* In-Ga-O in the amorphous phase (In:Ga at. ratio 1:2), In atom (neighbours O at 2.07, 2.08, 2.11, 2.12 and 2.26 Å; nearest metal Ga at 3.02 Å; 2.19 Å from the defect) at an O vacancy (charge +2; the missing O was bonded to 2 In and 1 Ga; nearest metals Ga at 2.1 Å, In at 2.2 Å, In at 2.4 Å, Ga at 2.9 Å and Ga at 3.4 Å): HSE06 ΔSCF on r2SCAN geometries (remark: not checked against measurements; a learned potential made the glass; without the cell's charged background, about 0.2 eV higher per unit of positive charge) In 3d core-level shift (CLS) from the mean In binding energy in the pristine film -0.05 eV
* In₂O₃ (amorphous), In atom (neighbours O at 2.00, 2.05, 2.07 and 2.19 Å; nearest metal In at 3.13 Å; 2.56 Å from the defect) at an O vacancy (charge +2; the missing O was bonded to 4 In; nearest metals In at 2.2 Å, In at 2.6 Å, In at 2.7 Å, In at 2.8 Å and In at 3.6 Å): LAK ΔSCF on r2SCAN geometries (remark: not checked against measurements; a learned potential made the glass; includes a lasting rearrangement of the glass; without the cell's charged background, about 0.2 eV higher per unit of positive charge) In 3d core-level shift (CLS) from the mean In binding energy in the pristine film 0.33 eV
* In-Ga-O in the amorphous phase (In:Ga at. ratio 3:1), In atom (neighbours O at 2.05, 2.08, 2.11, 2.12 and 2.24 Å; nearest metal Ga at 3.15 Å), defect-free, melt-quenched sample 7: LAK ΔSCF on r2SCAN geometries (remark: not checked against measurements; a learned potential made the glass) In 3d core-level shift (CLS) from the mean In binding energy in the pristine film -0.19 eV
* amorphous In-Ga oxide (In:Ga = 1:1), In atom (with a share of the trapped electrons; neighbours O at 2.11, 2.12, 2.25 and 2.26 Å; nearest metal Ga at 2.67 Å; 3.15 Å from the defect) at interstitial H (charge -1; as a hydroxyl; nearest metals Ga at 2.3 Å, Ga at 2.5 Å, In at 2.5 Å, In at 3.2 Å and In at 3.2 Å): LAK ΔSCF on r2SCAN geometries (remark: not checked against measurements; a learned potential made the glass; metals trap two of the electrons, and in HSE06 such forms are almost never as stable as charge +1; includes a lasting rearrangement of the glass; without the cell's charged background, about 0.2 eV higher per unit of positive charge) In 3d core-level shift (CLS) from the mean In binding energy in the pristine film -0.54 eV
* amorphous mixed oxide of indium, gallium and zinc in the atomic proportions 3:1:1, In atom (with a share of the trapped electrons; neighbours O at 2.15, 2.17, 2.20, 2.21 and 2.39 Å; nearest metal In at 2.87 Å; 6.51 Å from the defect) at interstitial H (charge -1; as a hydroxyl; nearest metals Ga at 2.4 Å, Ga at 2.4 Å, In at 3.0 Å, In at 3.0 Å and Zn at 3.3 Å): LAK ΔSCF on r2SCAN geometries (remark: not checked against measurements; a learned potential made the glass; metals trap two of the electrons, and in HSE06 such forms are almost never as stable as charge +1; includes a lasting rearrangement of the glass; without the cell's charged background, about 0.2 eV higher per unit of positive charge) In 3d core-level shift (CLS) from the mean In binding energy in the pristine film -0.37 eV
* amorphous mixed oxide of indium, gallium and zinc in the atomic proportions 1:2:1, random atom, defect-free: LAK ΔSCF on r2SCAN geometries (remark: not checked against measurements; a learned potential made the glass) In 3d core-level shift (CLS) averaged over 16 sites and referenced to the mean In binding energy in the defect-free film 0.05 eV, XPS binding-energy shift of In 3d from the indium average in the defect-free film (lowest value among 16 sites) -0.56 eV, highest In 3d core-level shift among 16 sites, relative to the mean In 3d binding energy of the defect-free film 0.63 eV, 1σ spread of the In 3d core-level binding-energy shift over 16 sites 0.36 eV, avg. ΔBE(In 3d) (8 sites bonded to 5 O, vs. mean In BE of the defect-free film) 0.23 eV, avg. ΔBE(In 3d) (7 sites bonded to 6 O, vs. mean In BE of the defect-free film) -0.13 eV
* amorphous InGa₃Zn₂O₈ with an amorphous HfO₂ overlayer, In atom (bonded to 7 O at 2.14 to 2.50 Å; 3.0 Å from the defect's centre; 1.7 Å into the amorphous InGa3Zn2O8 from the interface) at a Ga vacancy with added 3 H (charge 0; 2.5 Å into the amorphous InGa3Zn2O8 from the interface) in a stack: HSE06 ΔSCF (remark: atoms' shifts narrowly missed their lab check; one small model of the interface) In 3d binding energy shift relative to the average inside the defect-free amorphous InGa₃Zn₂O₈ 0.12 eV
* reduced-density amorphous InGaZnO₄ (ρ = 5.53 g cm⁻³), In atom (with a share of the trapped electrons; neighbours O at 2.11, 2.13, 2.38 and 2.56 Å; nearest metal In at 2.81 Å; 1.45 Å from the defect) at an O vacancy with one H 2.2 Å away (charge -1; as H on metal; the missing O was bonded to 2 In and 1 Ga; the metals nearest to the vacant site are In at 1.4 Å, In at 1.9 Å, Ga at 2.9 Å, Zn at 3.0 Å and Ga at 3.1 Å): HSE06 ΔSCF on r2SCAN geometries (remark: not checked against measurements; a learned potential made the glass; it may ionize in a larger cell; metals trap two of the electrons, and in HSE06 such forms are almost never as stable as charge +1; without the cell's charged background, about 0.2 eV higher per unit of positive charge) In 3d core-level shift (CLS) from the mean In binding energy in the pristine film -0.62 eV
* In-Zn-O in the amorphous phase (In:Zn at. ratio 5:1), In atom (neighbours O at 2.02, 2.05, 2.11, 2.22 and 2.23 Å; nearest metal In at 3.26 Å; 2.85 Å from the defect) at interstitial H (charge +1; as a hydroxyl; nearest metals In at 2.6 Å, In at 2.8 Å, In at 2.9 Å, In at 2.9 Å and In at 3.1 Å): LAK ΔSCF on r2SCAN geometries (remark: not checked against measurements; a learned potential made the glass; without the cell's charged background, about 0.2 eV higher per unit of positive charge) In 3d core-level shift (CLS) from the mean In binding energy in the pristine film 0.26 eV
* indium phosphide, Hg_{In} center, charge -1, atom: In with 4 P at 2.53 to 2.57 Å, 4.2 Å from the defect: r2SCAN ΔSCF (remark: such values missed their lab check, which had only other elements; one k-point can split like atoms by about 0.3 eV) In 3d core-level shift relative to the perfect crystal -0.30 eV, initial-state contribution to the In 3d core-level shift relative to the perfect crystal -0.29 eV, final-state contribution to the In 3d core-level shift relative to the perfect crystal -0.01 eV
* amorphous mixed oxide of indium, gallium and zinc in the atomic proportions 5:1:6, nearest metal to an H on metal at an O vacancy holding one H (charge +1): HSE06 ΔSCF on r2SCAN geometries (remark: not checked against measurements; a learned potential made the glass; without the cell's charged background, about 0.2 eV higher per unit of positive charge; some sites include a lasting rearrangement of the glass) mean In 3d core-level binding-energy shift over 7 In sites (relative to the In mean in the defect-free film) 0.18 eV, In 3d CLS (min. of 7 In sites, site BE minus average In BE in the defect-free film) 0.01 eV, highest indium 3d binding-energy shift among the 7 sites occupied by indium, with that element's mean in the defect-free film taken as zero 0.34 eV, mean Zn 2p core-level binding-energy shift over 8 Zn sites (relative to the Zn mean in the defect-free film) 0.26 eV, Zn 2p CLS (min. of 8 Zn sites, site BE minus average Zn BE in the defect-free film) 0.05 eV, highest zinc 2p binding-energy shift among the 8 sites occupied by zinc, with that element's mean in the defect-free film taken as zero 0.42 eV
* amorphous mixed oxide of indium, gallium and zinc in the atomic proportions 2:1:1, In atom (with a share of the trapped electrons; neighbours O at 2.13, 2.16, 2.24 and 2.28 Å; nearest metal Zn at 2.85 Å; 1.81 Å from the defect) at an O vacancy (charge 0; the missing O was bonded to 3 In and 1 Zn; nearest metals In at 1.8 Å, Zn at 2.1 Å, In at 2.3 Å, In at 2.3 Å and Ga at 3.3 Å): r2SCAN ΔSCF (remark: not checked against measurements; a learned potential made the glass) In 3d core-level shift (CLS) from the mean In binding energy in the pristine film -0.34 eV
* amorphous InGaZnO₄ with an amorphous HfO₂ overlayer, In atom (bonded to 5 O at 2.03 to 2.26 Å; 3.2 Å from the defect's centre; 0.2 Å into the amorphous InGaZnO4 from the interface) at an O vacancy (charge +2; 1.9 Å into the amorphous HfO2 from the interface) in a stack: HSE06 ΔSCF (remark: atoms' shifts narrowly missed their lab check; one small model of the interface; includes a wider rearrangement of the stack; atoms move off their sites; the defect has rebonded away from its first site) In 3d binding energy shift with respect to the same atom without the defect 0.13 eV
* amorphous In-Ga-Zn oxide (In:Ga:Zn = 4:1:1), In atom (with a share of the trapped electrons; neighbours O at 2.15, 2.20, 2.25 and 2.29 Å; nearest metal In at 2.90 Å; 2.04 Å from the defect) at an O vacancy holding one H (charge -1; as H on metal; the missing O was bonded to 4 In; nearest metals In at 1.6 Å, In at 2.0 Å, In at 2.3 Å, In at 2.7 Å and In at 3.8 Å): LAK ΔSCF on r2SCAN geometries (remark: not checked against measurements; a learned potential made the glass; it may ionize in a larger cell; metals trap two of the electrons, and in HSE06 such forms are almost never as stable as charge +1; without the cell's charged background, about 0.2 eV higher per unit of positive charge) In 3d core-level shift (CLS) from the mean In binding energy in the pristine film -0.23 eV
* In-Zn-O in the amorphous phase (In:Zn at. ratio 1:3), In atom (with a share of the trapped electrons; neighbours O at 2.16, 2.19 and 2.40 Å; H at 2.00 Å; nearest metal In at 2.84 Å; 1.63 Å from the defect) at an O vacancy holding one H (charge -1; as H on metal; the missing O was bonded to 3 In and 1 Zn; nearest metals In at 1.6 Å, In at 2.0 Å, Zn at 2.3 Å, In at 2.7 Å and In at 3.6 Å): HSE06 ΔSCF on r2SCAN geometries (remark: not checked against measurements; a learned potential made the glass; it may ionize in a larger cell; metals trap two of the electrons, and in HSE06 such forms are almost never as stable as charge +1; without the cell's charged background, about 0.2 eV higher per unit of positive charge) In 3d core-level shift (CLS) from the mean In binding energy in the pristine film -0.59 eV
* amorphous mixed oxide of indium, gallium and zinc in the atomic proportions 3:1:2, In atom (with a share of the trapped electrons; neighbours O at 2.10, 2.20, 2.33 and 2.42 Å; nearest metal In at 2.78 Å; 1.88 Å from the defect) at an O vacancy (charge 0; the missing O was bonded to 3 In and 1 Ga; nearest metals In at 1.9 Å, In at 2.1 Å, In at 2.3 Å, Ga at 2.9 Å and Zn at 3.3 Å): HSE06 ΔSCF on r2SCAN geometries (remark: not checked against measurements; a learned potential made the glass) In 3d core-level shift (CLS) from the mean In binding energy in the pristine film -0.30 eV
* amorphous mixed oxide of indium, gallium and zinc in the atomic proportions 3:2:1, In atom (neighbours O at 2.11, 2.20, 2.21, 2.25 and 2.40 Å; H at 1.85 Å; nearest metal Ga at 3.16 Å; 1.85 Å from the defect) at interstitial H (charge -1; as H on metal; nearest metals In at 1.8 Å, In at 1.9 Å, In at 2.7 Å, In at 3.0 Å and Zn at 3.2 Å): HSE06 ΔSCF on r2SCAN geometries (remark: not checked against measurements; a learned potential made the glass; usually not the lowest form at this charge; without the cell's charged background, about 0.2 eV higher per unit of positive charge) In 3d core-level shift (CLS) from the mean In binding energy in the pristine film -0.17 eV
* amorphous In₃GaZn₂O₈ with an amorphous HfO₂ overlayer, In atom (bonded to 5 O at 2.05 to 2.32 Å and 1 H at 2.13 Å; bonded to the added H; 3.3 Å into the amorphous In3GaZn2O8 from the interface) at an O vacancy with added 2 H (charge +2; 1.3 Å into the amorphous In3GaZn2O8 from the interface) in a stack: r2SCAN ΔSCF on HSE06 geometries (remark: atoms' shifts narrowly missed their lab check; one small model of the interface) In 3d binding energy shift with respect to the same atom without the defect 0.46 eV
* amorphous In₂O₃ with an amorphous HfO₂ overlayer, In atom (bonded to 4 O at 2.04 to 2.20 Å and 2 F at 2.30 to 2.37 Å; bonded to the added F; 4.4 Å into the amorphous In2O3 from the interface) at an O vacancy with added 2 F (charge 0; 5.5 Å into the amorphous In2O3 from the interface) in a stack: r2SCAN ΔSCF on HSE06 geometries (remark: atoms' shifts narrowly missed their lab check; one small model of the interface; includes a wider rearrangement of the stack) In 3d binding energy shift relative to the average inside the defect-free amorphous In₂O₃ 0.27 eV
* amorphous In-Zn oxide (In:Zn = 2:1), In atom (neighbours O at 2.03, 2.07, 2.15, 2.21 and 2.33 Å; nearest metal In at 3.10 Å; 2.47 Å from the defect) at an O vacancy (charge +2; the missing O was bonded to 3 In; nearest metals In at 1.9 Å, In at 2.2 Å, In at 2.5 Å, In at 3.0 Å and In at 3.2 Å): LAK ΔSCF on r2SCAN geometries (remark: not checked against measurements; a learned potential made the glass; without the cell's charged background, about 0.2 eV higher per unit of positive charge) In 3d core-level shift (CLS) from the mean In binding energy in the pristine film 0.25 eV
* cadmium telluride, (As_{Te}–In_{Cd}) defect complex, charge 0, atom: In with 1 As at 2.59 Å and 3 Te at 2.87 Å, part of the defect: HSE06 ΔSCF on r2SCAN geometries (remark: such values missed their lab check, which had only other elements) In 3d core-level shift with respect to In_Cd in the +1 charge state -0.59 eV
* monoclinic HfO2 in P21/c, In on Hf's site next to Zr on Hf's site, charge -1, atom: In with 7 O at 2.10 to 2.39 Å, part of the defect: r2SCAN ΔSCF (remark: such values missed their lab check, which had only other elements) In 3d core-level shift with respect to In_Hf in the -1 charge state 0.02 eV, In 3d BE shift due to initial-state effects, relative to the In-on-Hf defect at q = -1 0.02 eV, In 3d XPS shift due to final-state effects (referenced to indium substituting for hafnium in the -1 charge state) 0.00 eV
* amorphous In-Ga-Zn oxide (In:Ga:Zn = 2:1:3), In atom (with a share of the trapped electrons; neighbours O at 2.05, 2.15, 2.39 and 2.60 Å; nearest metal Zn at 2.55 Å; 3.89 Å from the defect) at an O vacancy holding one H (charge -1; as H on metal; the missing O was bonded to 3 In and 1 Zn; nearest metals In at 2.0 Å, Zn at 2.4 Å, In at 2.4 Å, In at 2.5 Å and Zn at 2.9 Å): LAK ΔSCF on r2SCAN geometries (remark: not checked against measurements; a learned potential made the glass; metals trap two of the electrons, and in HSE06 such forms are almost never as stable as charge +1; includes a lasting rearrangement of the glass; without the cell's charged background, about 0.2 eV higher per unit of positive charge) In 3d core-level shift (CLS) from the mean In binding energy in the pristine film -0.08 eV
* amorphous In₃GaZn₂O₈ with an amorphous Al₂O₃ overlayer, In atom (bonded to 5 O at 2.20 to 2.46 Å and 1 Al at 2.89 Å; 1.8 Å from the defect's centre; 1.0 Å into the amorphous In3GaZn2O8 from the interface) at an O vacancy (charge 0; 0.6 Å into the amorphous In3GaZn2O8 from the interface) in a stack: HSE06 ΔSCF (remark: atoms' shifts narrowly missed their lab check; one small model of the interface) In 3d binding energy shift with respect to the same atom without the defect -0.51 eV